Computed values

r2SCAN+U shifted to the HSE06 gap predicts that Na2NiO8Se2 (space group P-1) has a direct absorption onset at α = 1 μm⁻¹ of 5.42 eV, a calculated onset–gap separation (E_onset − E_gap) of 0.61 eV, a direct absorption onset at α = 10 μm⁻¹ of 5.93 eV, a direct-transition absorption coefficient α(589 nm) of 0.00 per μm and an ideal solar cell efficiency for a 0.5 μm thick absorber with direct absorption only of 0.0 %. r2SCAN+rVV10 shifted to the HSE06 gap predicts that Ba4OI6 (space group P63mc) has a direct absorption onset at α = 1 μm⁻¹ of 5.09 eV, a calculated onset–gap separation (E_onset − E_gap) of 0.10 eV, a direct absorption onset at α = 10 μm⁻¹ of 5.42 eV, a direct-transition absorption coefficient α(589 nm) of 0.00 per μm and an ideal solar cell efficiency for a 0.5 μm thick absorber with direct absorption only of 0.0 %. r2SCAN+rVV10 shifted to the HSE06 gap predicts that Tl2Te2O5 (space group P21/c) has a direct absorption onset at α = 1 μm⁻¹ of 3.69 eV, a calculated onset–gap separation (E_onset − E_gap) of 0.29 eV, a direct absorption onset at α = 10 μm⁻¹ of 3.93 eV, a direct-transition absorption coefficient α(589 nm) of 0.00 per μm and an ideal solar cell efficiency for a 0.5 μm thick absorber with direct absorption only of 0.7 %. r2SCAN shifted to the HSE06 gap gives the barium scandium iridium oxide Ba3ScIrO6 (space group R-3c) a direct absorption onset at α = 1 μm⁻¹ of 3.55 eV, a calculated onset–gap separation (E_onset − E_gap) of 0.00 eV, a direct absorption onset at α = 10 μm⁻¹ of 3.78 eV, a direct-transition absorption coefficient α(589 nm) of 0.00 per μm and an ideal solar cell efficiency for a 0.5 μm thick absorber with direct absorption only of 1.0 %. r2SCAN shifted to the HSE06 gap predicts that HNaO7P2Zn (space group P-1) has a direct absorption onset at α = 1 μm⁻¹ of 7.45 eV, a calculated onset–gap separation (E_onset − E_gap) of 0.64 eV, a direct absorption onset at α = 10 μm⁻¹ of 8.41 eV, a direct-transition absorption coefficient α(589 nm) of 0.00 per μm and an ideal solar cell efficiency for a 0.5 μm thick absorber with direct absorption only of 0.0 %. r2SCAN shifted to the HSE06 gap gives Y2VO4(AsO4) (space group I-4m2) a direct absorption onset at α = 1 μm⁻¹ of 5.09 eV, a calculated onset–gap separation (E_onset − E_gap) of 0.03 eV, a direct absorption onset at α = 10 μm⁻¹ of 5.45 eV, a direct-transition absorption coefficient α(589 nm) of 0.00 per μm and an ideal solar cell efficiency for a 0.5 μm thick absorber with direct absorption only of 0.0 %. r2SCAN+U+rVV10 shifted to the HSE06 gap gives the iron zirconium bromide FeZrBr6 (space group C2/c) a direct absorption onset at α = 1 μm⁻¹ of 3.12 eV, a calculated onset–gap separation (E_onset − E_gap) of 0.05 eV, a direct absorption onset at α = 10 μm⁻¹ of 3.50 eV, a direct-transition absorption coefficient α(589 nm) of 0.00 per μm and an ideal solar cell efficiency for a 0.5 μm thick absorber with direct absorption only of 3.1 %. r2SCAN+rVV10 shifted to the HSE06 gap predicts that the radium strontium iodide RaSrI4 (space group R-3m) has a direct absorption onset at α = 1 μm⁻¹ of 4.95 eV, a calculated onset–gap separation (E_onset − E_gap) of 0.63 eV, a direct absorption onset at α = 10 μm⁻¹ of 5.25 eV, a direct-transition absorption coefficient α(589 nm) of 0.00 per μm and an ideal solar cell efficiency for a 0.5 μm thick absorber with direct absorption only of 0.0 %. r2SCAN+U+rVV10 shifted to the HSE06 gap gives the rubidium cobalt chloride Rb3CoCl5 (space group I4/mcm) a direct absorption onset at α = 1 μm⁻¹ of 4.72 eV, a calculated onset–gap separation (E_onset − E_gap) of 0.05 eV, a direct absorption onset at α = 10 μm⁻¹ of 4.88 eV, a direct-transition absorption coefficient α(589 nm) of 0.00 per μm and an ideal solar cell efficiency for a 0.5 μm thick absorber with direct absorption only of 0.0 %. r2SCAN shifted to the HSE06 gap predicts that Cl2Eu7F12 (space group P-6) has a direct absorption onset at α = 1 μm⁻¹ of 3.36 eV, a calculated onset–gap separation (E_onset − E_gap) of 0.37 eV, a direct absorption onset at α = 10 μm⁻¹ of 4.40 eV, a direct-transition absorption coefficient α(589 nm) of 0.00 per μm and an ideal solar cell efficiency for a 0.5 μm thick absorber with direct absorption only of 2.1 %. r2SCAN+U shifted to the HSE06 gap predicts that Co2F11Li6O (space group P1) has a direct absorption onset at α = 1 μm⁻¹ of 3.21 eV, a calculated onset–gap separation (E_onset − E_gap) of 0.09 eV, a direct absorption onset at α = 10 μm⁻¹ of 3.85 eV, a direct-transition absorption coefficient α(589 nm) of 0.00 per μm and an ideal solar cell efficiency for a 0.5 μm thick absorber with direct absorption only of 1.8 %. r2SCAN shifted to the HSE06 gap with spin–orbit coupling gives TlPb2YBr8 (space group P2/m) a direct absorption onset at α = 1 μm⁻¹ of 3.20 eV, a calculated onset–gap separation (E_onset − E_gap) of 0.37 eV, a direct absorption onset at α = 10 μm⁻¹ of 3.67 eV, a direct-transition absorption coefficient α(589 nm) of 0.00 per μm and an ideal solar cell efficiency for a 0.5 μm thick absorber with direct absorption only of 2.5 %. r2SCAN shifted to the HSE06 gap predicts that Mg2N8Si5 (space group Cc) has a direct absorption onset at α = 1 μm⁻¹ of 5.60 eV, a calculated onset–gap separation (E_onset − E_gap) of 0.92 eV, a direct absorption onset at α = 10 μm⁻¹ of 6.39 eV, a direct-transition absorption coefficient α(589 nm) of 0.00 per μm and an ideal solar cell efficiency for a 0.5 μm thick absorber with direct absorption only of 0.0 %. r2SCAN+rVV10 shifted to the HSE06 gap gives GdDyH2Br4 (space group P-6m2) (remark: 4f levels left out) a direct absorption onset at α = 1 μm⁻¹ of 4.92 eV, a calculated onset–gap separation (E_onset − E_gap) of 0.32 eV, a direct absorption onset at α = 10 μm⁻¹ of 5.54 eV, a direct-transition absorption coefficient α(589 nm) of 0.00 per μm and an ideal solar cell efficiency for a 0.5 μm thick absorber with direct absorption only of 0.0 %. r2SCAN+rVV10 shifted to the HSE06 gap gives C2Cl6S7 (space group P-1) a direct absorption onset at α = 1 μm⁻¹ of 3.99 eV, a calculated onset–gap separation (E_onset − E_gap) of 0.11 eV, a direct absorption onset at α = 10 μm⁻¹ of 4.12 eV, a direct-transition absorption coefficient α(589 nm) of 0.00 per μm and an ideal solar cell efficiency for a 0.5 μm thick absorber with direct absorption only of 0.0 %. r2SCAN+rVV10 shifted to the HSE06 gap predicts that CCl2NOP (space group P21/c) has a direct absorption onset at α = 1 μm⁻¹ of 4.88 eV, a calculated onset–gap separation (E_onset − E_gap) of 0.03 eV, a direct absorption onset at α = 10 μm⁻¹ of 5.19 eV, a direct-transition absorption coefficient α(589 nm) of 0.00 per μm and an ideal solar cell efficiency for a 0.5 μm thick absorber with direct absorption only of 0.0 %. r2SCAN+U shifted to the HSE06 gap gives the rubidium barium uranium oxide RbBaUO4 (space group I4mm) a direct absorption onset at α = 1 μm⁻¹ of 5.19 eV, a calculated onset–gap separation (E_onset − E_gap) of 1.53 eV, a direct absorption onset at α = 10 μm⁻¹ of 5.60 eV, a direct-transition absorption coefficient α(589 nm) of 0.00 per μm and an ideal solar cell efficiency for a 0.5 μm thick absorber with direct absorption only of 0.1 %. r2SCAN+rVV10 shifted to the HSE06 gap predicts that Br2Cl2K2Mg (space group I4/mmm) has a direct absorption onset at α = 1 μm⁻¹ of 5.87 eV, a calculated onset–gap separation (E_onset − E_gap) of 0.13 eV, a direct absorption onset at α = 10 μm⁻¹ of 6.77 eV, a direct-transition absorption coefficient α(589 nm) of 0.00 per μm and an ideal solar cell efficiency for a 0.5 μm thick absorber with direct absorption only of 0.0 %. r2SCAN shifted to the HSE06 gap predicts that CuEr3S7Si (space group P63) (remark: 4f levels left out) has a direct absorption onset at α = 1 μm⁻¹ of 3.32 eV, a calculated onset–gap separation (E_onset − E_gap) of 0.48 eV, a direct absorption onset at α = 10 μm⁻¹ of 3.86 eV, a direct-transition absorption coefficient α(589 nm) of 0.00 per μm and an ideal solar cell efficiency for a 0.5 μm thick absorber with direct absorption only of 2.0 %. r2SCAN shifted to the HSE06 gap gives K4CuGe2O7 (space group P-1) a direct absorption onset at α = 1 μm⁻¹ of 3.95 eV, a calculated onset–gap separation (E_onset − E_gap) of 0.01 eV, a direct absorption onset at α = 10 μm⁻¹ of 5.40 eV, a direct-transition absorption coefficient α(589 nm) of 0.00 per μm and an ideal solar cell efficiency for a 0.5 μm thick absorber with direct absorption only of 0.0 %. r2SCAN+U shifted to the HSE06 gap gives Bi2InCrO6 (space group P21/c) a direct absorption onset at α = 1 μm⁻¹ of 3.32 eV, a calculated onset–gap separation (E_onset − E_gap) of 0.51 eV, a direct absorption onset at α = 10 μm⁻¹ of 4.19 eV, a direct-transition absorption coefficient α(589 nm) of 0.00 per μm and an ideal solar cell efficiency for a 0.5 μm thick absorber with direct absorption only of 2.5 %. r2SCAN shifted to the HSE06 gap predicts that Hg4CdF10 (space group I4/m) has a direct absorption onset at α = 1 μm⁻¹ of 3.85 eV, a calculated onset–gap separation (E_onset − E_gap) of 0.65 eV, a direct absorption onset at α = 10 μm⁻¹ of 4.79 eV, a direct-transition absorption coefficient α(589 nm) of 0.00 per μm and an ideal solar cell efficiency for a 0.5 μm thick absorber with direct absorption only of 0.7 %. r2SCAN+U+rVV10 shifted to the HSE06 gap gives the potassium yttrium vanadium bromide KYVBr6 (space group P-31c) a direct absorption onset at α = 1 μm⁻¹ of 4.16 eV, a calculated onset–gap separation (E_onset − E_gap) of 0.12 eV, a direct absorption onset at α = 10 μm⁻¹ of 5.91 eV, a direct-transition absorption coefficient α(589 nm) of 0.00 per μm and an ideal solar cell efficiency for a 0.5 μm thick absorber with direct absorption only of 0.0 %. r2SCAN+rVV10 shifted to the HSE06 gap predicts that the thallium scandium chloride Tl4ScCl7 (space group C2/m) has a direct absorption onset at α = 1 μm⁻¹ of 3.78 eV, a calculated onset–gap separation (E_onset − E_gap) of 0.14 eV, a direct absorption onset at α = 10 μm⁻¹ of 4.69 eV, a direct-transition absorption coefficient α(589 nm) of 0.00 per μm and an ideal solar cell efficiency for a 0.5 μm thick absorber with direct absorption only of 0.4 %.